Hf3VC2Si2 (P3m1) by PBEsol → lowest optical phonon at the zone centre (negative if imaginary) 74.36 cm⁻¹
CaFeO4 (calcium ferrate(VI)) (I4_1/a) by SevenNet-0 (machine-learned potential) → lowest optical phonon at the zone centre (negative if imaginary) 72.92 cm⁻¹
scheelite calcium tungstate, +2.25% shear strain between [110] and [001] by HSE06 → lowest optical phonon at the zone centre (negative if imaginary) 84.33 cm⁻¹
hexagonal Mn3Ge (P6_3/mmc) by HSE06 → lowest optical phonon at the zone centre (negative if imaginary) 92.30 cm⁻¹
RaSnO3 (Pm-3m) by PET-MAD-S 1.6 (machine-learned potential) → lowest optical phonon at the zone centre (negative if imaginary) 113.6 cm⁻¹
InGaSSe (P6_3mc) by rVV10 → lowest optical phonon at the zone centre (negative if imaginary) 17.50 cm⁻¹
Ta2W3Ru2 (R-3m) by PET-MAD-S 1.6 (machine-learned potential) → lowest optical phonon at the zone centre (negative if imaginary) 112.5 cm⁻¹
CoCrN2 (P63mc), on the lattice of CoMoN2 by PET-OMat-S (machine-learned potential) → lowest optical phonon at the zone centre (negative if imaginary) 69.75 cm⁻¹